Calculated properties

rhombohedral CdGaAsS (R3m), mobile electrons by HSE06 + spin-orbit coupling → Seebeck coefficient S at T = 300 K and doping concentration 1e+18 cm⁻³ -194 μV K⁻¹, Seebeck coefficient S at T = 300 K and doping concentration 1e+19 cm⁻³ -62 μV K⁻¹
α-zinc dichloride, holes in the valence band by HSE06 + spin-orbit coupling → Seebeck coefficient S at T = 300 K and doping concentration 1e+18 cm⁻³ 654 μV K⁻¹, Seebeck coefficient S at T = 300 K and doping concentration 1e+19 cm⁻³ 457 μV K⁻¹, Seebeck coefficient S at T = 300 K and doping concentration 1e+20 cm⁻³ 267 μV K⁻¹, Seebeck coefficient S at T = 300 K and doping concentration 1e+21 cm⁻³ 118 μV K⁻¹
Cu2GaAlO4 (P-3m1), holes by r2SCAN + spin-orbit coupling → Seebeck coefficient S at T = 300 K and doping concentration 1e+18 cm⁻³ 852 μV K⁻¹, Seebeck coefficient S at T = 300 K and doping concentration 1e+19 cm⁻³ 654 μV K⁻¹, Seebeck coefficient S at T = 300 K and doping concentration 1e+20 cm⁻³ 455 μV K⁻¹, Seebeck coefficient S at T = 300 K and doping concentration 1e+21 cm⁻³ 253 μV K⁻¹
trigonal BaAg2Se2 (P-3m1), holes in the valence band by HSE06 + spin-orbit coupling → Seebeck coefficient S at T = 300 K and doping concentration 1e+18 cm⁻³ 421 μV K⁻¹, Seebeck coefficient S at T = 300 K and doping concentration 1e+19 cm⁻³ 242 μV K⁻¹, Seebeck coefficient S at T = 300 K and doping concentration 1e+20 cm⁻³ 126 μV K⁻¹, Seebeck coefficient S at T = 300 K and doping concentration 1e+21 cm⁻³ 53 μV K⁻¹
orthorhombic Ca3P4 (Fdd2), holes in the valence band by HSE06 + spin-orbit coupling → Seebeck coefficient S at T = 300 K and doping concentration 1e+18 cm⁻³ 659 μV K⁻¹, Seebeck coefficient S at T = 300 K and doping concentration 1e+19 cm⁻³ 461 μV K⁻¹, Seebeck coefficient S at T = 300 K and doping concentration 1e+20 cm⁻³ 265 μV K⁻¹, Seebeck coefficient S at T = 300 K and doping concentration 1e+21 cm⁻³ 79 μV K⁻¹
monoclinic Ag3SiF7 (Cm), holes in the valence band by HSE06 + spin-orbit coupling (remark: The holes are so heavy that they may hop rather than move in bands, which the calculation assumes) → Seebeck coefficient S at T = 300 K and doping concentration 1e+18 cm⁻³ 729 μV K⁻¹, Seebeck coefficient S at T = 300 K and doping concentration 1e+19 cm⁻³ 531 μV K⁻¹, Seebeck coefficient S at T = 300 K and doping concentration 1e+20 cm⁻³ 334 μV K⁻¹, Seebeck coefficient S at T = 300 K and doping concentration 1e+21 cm⁻³ 152 μV K⁻¹
Zn2AlO2N (Cmc21), holes by r2SCAN + spin-orbit coupling → Seebeck coefficient S at T = 300 K and doping concentration 1e+18 cm⁻³ 593 μV K⁻¹, Seebeck coefficient S at T = 300 K and doping concentration 1e+19 cm⁻³ 395 μV K⁻¹, Seebeck coefficient S at T = 300 K and doping concentration 1e+20 cm⁻³ 208 μV K⁻¹, Seebeck coefficient S at T = 300 K and doping concentration 1e+21 cm⁻³ 107 μV K⁻¹
monoclinic Sr2AgAuO4 (C2/m), mobile electrons by r2SCAN + spin-orbit coupling → Seebeck coefficient S at T = 300 K and doping concentration 1e+18 cm⁻³ -637 μV K⁻¹, Seebeck coefficient S at T = 300 K and doping concentration 1e+19 cm⁻³ -439 μV K⁻¹, Seebeck coefficient S at T = 300 K and doping concentration 1e+20 cm⁻³ -245 μV K⁻¹, Seebeck coefficient S at T = 300 K and doping concentration 1e+21 cm⁻³ -81 μV K⁻¹